* Ir2RuPtSi8 (space group Pmm2): PET-OMat-S (machine-learned potential) enthalpy of formation -0.46 eV atom⁻¹
* InAlSb2 (space group Pmm2): revTPSS (remark: doubtful: it includes the strain energy of another functional's geometry) enthalpy of formation 0.05 eV atom⁻¹
* CoHfF6 (space group Fm-3m): DFT-r2SCAN enthalpy of formation -3.30 eV atom⁻¹
* MgSnSb2 (space group R3m): SevenNet-0 (machine-learned potential) enthalpy of formation -0.14 eV atom⁻¹
* W3Fe (space group R-3m): revPBE (remark: doubtful: it includes the strain energy of another functional's geometry) enthalpy of formation 0.16 eV atom⁻¹
* SrY (space group Cmmm): DFT-r2SCAN enthalpy of formation 0.25 eV atom⁻¹
* La3Ni4Si4 (space group Immm): DFT-PBE enthalpy of formation -0.76 eV atom⁻¹
* Hf5CN4 (space group R-3m): DFT-PBE (remark: doubtful: it includes the strain energy of another functional's geometry) enthalpy of formation -1.74 eV atom⁻¹
* TiSi5C6 (space group P31m): PET-OMat-S (machine-learned potential) enthalpy of formation -0.18 eV atom⁻¹
* Ca2AgGe (space group Amm2): PET-OMat-S (machine-learned potential) enthalpy of formation -0.44 eV atom⁻¹
* LaPt2GeSn (space group Pmm2): DFT (LDA) (remark: doubtful: it includes the strain energy of another functional's geometry) enthalpy of formation -0.92 eV atom⁻¹
* orthorhombic ZnGeN2: PET-OMAD-S (machine-learned potential) enthalpy of formation -0.34 eV atom⁻¹